First-principles data

HSE06 hybrid DFT predicts that the YAuBi2 (101) surface [P4/nmm] (8.3 Å thick film) has a work function of 4.2 eV.
DFT-LDA predicts that neutral V(Mg) in CaMgCu [P31m] (27 atoms/cell) has a density of states within about 0.4 eV of the Fermi level of 0.601 states/eV per atom.